DFT results

At the LAK on r²SCAN geometries level, an O atom (bonded to 2 In and 1 Ga; 2.79 Å from the defect) at an O vacancy holding two H (charge 0; as two H on metals; the missing O was bonded to 2 In and 1 Zn; nearest metals In at 2.1 Å, In at 2.5 Å, Zn at 2.5 Å, Zn at 2.6 Å and Zn at 3.7 Å) in low-density amorphous InGaZnO4 (4.75 g/cm³) (remark: such values missed their lab check; a learned potential made the glass) shows an electric quadrupole coupling constant C_Q of the O-17 nucleus of 5.37 MHz.